* otherwise clean Si(111)-2×2 with adatoms, reaction Cl* + H* → HCl(g) (recombinative desorption) at an adatom and the nearest rest atom (Si-Cl and Ge-H), 1.54 nm² cell: transition-state theory on rev-vdW-DF2//r2SCAN+rVV10 (remark: r2SCAN+rVV10 missed its lab check on barriers; the products lie above the transition state) log10 of the rate constant in s⁻¹ at 400 °C 1.5, log10 of the rate constant in s⁻¹ at 600 °C 4.2, log10 of the rate constant in s⁻¹ at 800 °C 6.0, log10 of the rate constant in s⁻¹ at 1000 °C 7.2
* amorphous SiO2 with 4.1 OH per nm², etch step (*O)SiF3 + HF(g) + H2O(g) → *OH + H2O(g) + SiF4(g) (HF breaking the last Si-O back bond, with H2O as the proton's relay; once the site has reacted with 2 HF), at a site where one Si atom starts bonded to F at 1.57, F at 1.57, F at 1.57, O at 1.59 Å, 1.45 nm² cell: transition-state theory on ωB97M-V//r2SCAN+rVV10 (remark: r2SCAN+rVV10 missed its lab check on barriers; one patch of a glass that a learned potential made; one site of one small amorphous model; the products lie above the transition state; the surface is metastable, as it has a lower form) common logarithm of the elementary-step rate constant in s⁻¹ at 25 °C, referenced to the adsorbed state 4.0, common logarithm of the elementary-step rate constant in s⁻¹ at 250 °C, referenced to the adsorbed state 7.8, common logarithm of the elementary-step rate constant in s⁻¹ at 600 °C, referenced to the adsorbed state 9.9
* hydrogen-covered silicon (110) surface, reaction SnCl4(g) + H* → SnCl3* + HCl(g) (exchange with a surface group; the two bonds swap partners) at a surface Si atom, periodic surface cell, 1.25 nm²: transition-state theory on HSE06-D3(BJ)//r2SCAN+rVV10 with a CCSD(T) cluster correction (remark: not checked against measurements) log k (base 10, s⁻¹) referenced to the adsorbed state, T = 800 °C 3.1, log k (base 10, s⁻¹) referenced to the adsorbed state, T = 1000 °C 4.7
* hydroxylated m-HfO₂(001) with 7.6 bridging OH groups per nm², reaction O-H* + O-Hf(NEtMe)3* → (O)2Hf(NEtMe)2* + HNEtMe (later ligand exchange; following O-H* + Hf(NEtMe)4 → O-Hf(NEtMe)3* + HNEtMe; the grafted Hf is bonded to two O and one OH of the surface), periodic surface cell, 1.06 nm²: transition-state theory on RPBE//r2SCAN+rVV10 (remark: r2SCAN+rVV10 missed its lab check on barriers) log10 of the rate constant in s⁻¹ at 100 °C 10.2, log10 of the rate constant in s⁻¹ at 200 °C 10.8, log10 of the rate constant in s⁻¹ at 300 °C 11.1, log10 of the rate constant in s⁻¹ at 400 °C 11.4